{"formula": "4H-silicon carbide", "sg": "No. 186", "case": "carbon self-interstitial complexed with a vanadium atom occupying a silicon lattice site, 4H polytype, charge +2, spin 1/2, on the quasi-cubic site of Si, about Cs symmetry, nucleus: V with 5 C at 1.78 to 2.13 Å and 3 Si at 2.47 to 2.56 Å, part of the defect and with the most spin", "xc": "DFT-HSE06", "atomic spin population (Voronoi partitioning) [electrons]": 0.428, "PAW-sphere s spin population of the atom [electrons]": 0.001, "PAW-sphere p spin population of the atom [electrons]": 0.004, "integrated d spin density inside the atomic PAW sphere [electrons]": 0.432}
{"formula": "monoclinic hafnium oxide", "case": "copper interstitial complexed with a lutetium atom occupying a hafnium lattice site, charge +1, spin 1/2, about C1 symmetry, nucleus: Cu with 4 O at 1.90 to 1.92 Å and 2 Hf at 2.55 Å, part of the defect and with the most spin", "xc": "r2SCAN on HSE06 geometries", "atomic spin population (Voronoi partitioning) [electrons]": 0.564}
{"formula": "HZO", "sg": "No. 7", "case": "yttrium atom occupying a hafnium lattice site complexed with a fluorine atom occupying an oxygen lattice site, polar orthorhombic phase, Hf and Zr in alternate (001) planes, charge +1, spin 1/2, on the O site with 2 Hf and 1 Zr at a mean 2.11 Å, about C1 symmetry, nucleus: F with 1 Y at 2.20 Å, 1 Zr at 2.21 Å, 1 Hf at 2.23 Å and 1 O at 2.41 Å, part of the defect, 3.17 Å from the atom with the most spin", "xc": "DFT-HSE06", "remark": "a lower, rearranged state exists", "atomic spin population (Voronoi partitioning) [electrons]": -0.001}
{"formula": "silicon", "case": "chromium interstitial complexed with a substitutional indium dopant, charge 0, spin 5/2, about C3v symmetry, nucleus: Cr with 9 Si at 2.50 to 2.81 Å and 1 In at 2.64 Å, part of the defect and with the most spin", "xc": "DFT-HSE06", "atomic spin population (Voronoi partitioning) [electrons]": 4.016, "PAW-sphere s spin population of the atom [electrons]": 0.034, "PAW-sphere p spin population of the atom [electrons]": 0.038, "integrated d spin density inside the atomic PAW sphere [electrons]": 3.748}
{"formula": "germanium", "case": "manganese interstitial, at the measured lattice, charge +2, spin 5/2, about Td symmetry, nucleus: Ge with 4 Ge at 2.45 to 2.52 Å and 1 Mn at 2.58 Å, 2.58 Å from the atom with the most spin, mean of 4 alike", "xc": "r2SCAN on HSE06 geometries", "atomic spin population (Voronoi partitioning) [electrons]": 0.040}
{"formula": "monoclinic ZrO2", "sg": "P21/c", "case": "Ta on Zr's site next to interstitial H, charge +1, spin 1/2, about C1 symmetry, nucleus: Zr with 7 O at 2.05 to 2.26 Å, 3.54 Å from the atom with the most spin", "xc": "DFT-HSE06", "remark": "this charge is never the stable one", "atomic spin population (Voronoi partitioning) [electrons]": 0.006, "PAW-sphere s spin population of the atom [electrons]": 0.002, "integrated d spin density inside the atomic PAW sphere [electrons]": 0.005}
{"formula": "gallium arsenide", "case": "tungsten interstitial, charge +3, spin 3/2, about Td symmetry, nucleus: Ga with 4 As at 2.43 to 2.51 Å, 4.73 Å from the atom with the most spin, mean of 12 alike", "xc": "DFT-HSE06", "atomic spin population (Voronoi partitioning) [electrons]": 0.004, "integrated d spin density inside the atomic PAW sphere [electrons]": 0.001}
{"formula": "wurtzite ZnO", "sg": "P63mc", "case": "Ag on Zn's site next to N on O's site, charge -1, spin 1/2, about C3v symmetry, nucleus: Ag with 1 N at 2.14 Å and 3 O at 2.25 to 2.26 Å, part of the defect, 2.14 Å from the atom with the most spin", "xc": "r2SCAN on HSE06 geometries", "atomic spin population (Voronoi partitioning) [electrons]": 0.240}